## KSbP2S6 in P2_1
r²SCAN results
magnetic moment per atom: 0.0 μB/atom